DFT results

Crystal  Space group  Functional  Lowest optical phonon frequency at Γ (imaginary shown as negative) [1/cm]
BaAgF6  R-3m  DFT (PBEsol)  -42.00